Task: estimate the PET-OMAD-S (machine-learned potential) result for cubic TaIrCu4 (space group F-43m, cubic).
Answer: lowest Γ-point phonon frequency excluding acoustic modes (imaginary reported as negative) 100.0 1/cm

Task: estimate the PET-OMat-S+D3(BJ) (machine-learned potential) result for monoclinic C2H8N4O3 (space group P2_1/c, monoclinic) (at 2 GPa).
Answer: lowest Γ-point phonon frequency excluding acoustic modes (imaginary reported as negative) 66.56 1/cm

Q: What does PET-OMat-S (machine-learned potential) give for tetragonal Zr8Zn2GaPd (space group P422, tetragonal)?
A: The lowest Γ-point phonon frequency excluding acoustic modes (imaginary reported as negative) is 72.82 1/cm.

Q: What does SevenNet-l3i5 (machine-learned potential) give for orthorhombic HfNi3 (space group Pmmn, orthorhombic)?
A: The lowest Γ-point phonon frequency excluding acoustic modes (imaginary reported as negative) is 74.31 1/cm.

Q: What does MACE-MPA-0 (machine-learned potential) give for Sr2Cu2CdO2Se2 (space group I4/mmm)?
A: The lowest Γ-point phonon frequency excluding acoustic modes (imaginary reported as negative) is -36.16 1/cm.

Q: What does DFT (r2SCAN) give for trigonal MgZn2O3 (space group P3m1, trigonal) (+2.4% uniaxial strain along [11-20], other dimensions held)?
A: The lowest Γ-point phonon frequency excluding acoustic modes (imaginary reported as negative) is 58.30 1/cm, the ⟨ε_∞⟩ is 3.750 and the mean long-wavelength refractive index is 1.937.

Q: What does DFT-PBEsol give for tetragonal ScCrIr6 (space group P4/mmm, tetragonal)?
A: The lowest Γ-point phonon frequency excluding acoustic modes (imaginary reported as negative) is 81.97 1/cm.

Q: What does PET-MAD-S 1.6 (machine-learned potential) give for tetragonal IrPd4Zn5 (space group P4/mmm, tetragonal)?
A: The lowest Γ-point phonon frequency excluding acoustic modes (imaginary reported as negative) is 55.51 1/cm.

Task: estimate the hybrid DFT (HSE06) result for tetragonal ZrPt5Ag2 (space group I4/mmm, tetragonal).
Answer: lowest Γ-point phonon frequency excluding acoustic modes (imaginary reported as negative) 81.47 1/cm

Q: What does MACE-MPA-0 (machine-learned potential) give for orthorhombic Ti3VCN (space group Amm2, orthorhombic)?
A: The lowest Γ-point phonon frequency excluding acoustic modes (imaginary reported as negative) is 88.02 1/cm.

Q: What does MACE-MPA-0 (machine-learned potential) give for FeCo2Ge (space group P4/mmm)?
A: The lowest Γ-point phonon frequency excluding acoustic modes (imaginary reported as negative) is 141.2 1/cm.

Task: estimate the DFT (r2SCAN) result for MnAgTl2Te4 (space group I-42m).
Answer: lowest Γ-point phonon frequency excluding acoustic modes (imaginary reported as negative) -60.11 1/cm

Q: What does MACE-MPA-0 (machine-learned potential) give for tetragonal NaReO4 (space group I4_1/amd, tetragonal)?
A: The lowest Γ-point phonon frequency excluding acoustic modes (imaginary reported as negative) is -51.81 1/cm.

Q: What does DFT-PBEsol give for BaPbPCl (space group R3m)?
A: The lowest Γ-point phonon frequency excluding acoustic modes (imaginary reported as negative) is 62.23 1/cm, the ⟨ε_∞⟩ is 7.429 and the mean long-wavelength refractive index is 2.726.

Task: estimate the PET-MAD-S 1.6+D3(BJ) (machine-learned potential) result for C3H5N3O4 (space group Cc) (at 3 GPa).
Answer: lowest Γ-point phonon frequency excluding acoustic modes (imaginary reported as negative) 73.55 1/cm

Task: estimate the CHGNet 0.3.0 (machine-learned potential) result for rhombohedral MnCoF6 (space group R-3, rhombohedral).
Answer: lowest Γ-point phonon frequency excluding acoustic modes (imaginary reported as negative) 104.4 1/cm